First-principles data

r²SCAN+rVV10 predicts that antipolar Pbca ZrO2 co-doped with 6.25% Y on the cation sublattice and 3.12% H on the anion sublattice (stress-free, Zr30Y2O62H2 SQS supercell, one configuration) has an ECN of H of 3.0 and a mean bond length around H of 2.171 Å.